1. K₂HgGeSe₄ (100) in I-42m, No. 121, 7.9 Å film: r2SCAN meta-GGA E_surf 0.22 J m⁻²